Computed values

Task: estimate the r2SCAN+rVV10 result for Ba₃BiCsPb (Pmc2₁, No. 26).
Answer: V/N 46.1 A^3/atom

Q: What does r²SCAN give for ThVO4 (I41/amd)?
A: The V/N is 14.6 A^3/atom.

Task: estimate the HSE06 result for MgO₆Os₂ (P321, No. 150).
Answer: V/N 10.2 A^3/atom

Task: estimate the r²SCAN result for AlLaSr (P4̄m2, No. 115).
Answer: V/N 39.0 A^3/atom

Task: estimate the r²SCAN result for Ba₂BiNbO₆ (Fm3̄m, No. 225).
Answer: V/N 15.9 A^3/atom

Q: What does r2SCAN+U give for FeO₄Zr (P2₁/c, No. 14)?
A: The V/N is 11.0 A^3/atom.

Task: estimate the r2SCAN+rVV10 result for Se₅Ti₂ (Cmcm, No. 63).
Answer: V/N 24.0 A^3/atom

Task: estimate the r²SCAN result for LuScFe8B2 (P6/mmm).
Answer: V/N 12.5 A^3/atom